Simulation summary

the gas-phase ion-pair formation e⁻ + COS → CS⁺ + O⁻ + e⁻; PBE0-D3(BJ)//ωB97X-D3(BJ) (remark: not checked against measurements); thermochemical threshold E_th(0 K): 17.13 eV
the gas-phase ion-pair formation e⁻ + SiEt2 → SiEt⁺ + C2H5⁻ + e⁻; ωB97M-V//ωB97X-D3(BJ) (remark: not checked against measurements); thermochemical threshold E_th(0 K): 9.85 eV
gas-phase dissociative electron attachment e⁻ + In(OEt) → In⁻ + OEt; ωB97M-V//ωB97X-D3(BJ) (remark: not checked against measurements; an atom's spin-orbit lowering may be too small; a structure keeps a stray imaginary mode); thermochemical threshold E_th(0 K): 3.09 eV
gas-phase dissociative ionization e⁻ + Fe(dmbd)(CO)2 → Fe(dmbd)(CO)⁺ + CO + 2 e⁻, dmbd: 2,3-dimethylbutadiene; r2SCAN-D4//ωB97X-D3(BJ) (remark: not checked against measurements; a ground state's spin is unsure); thermochemical threshold E_th(0 K): 8.23 eV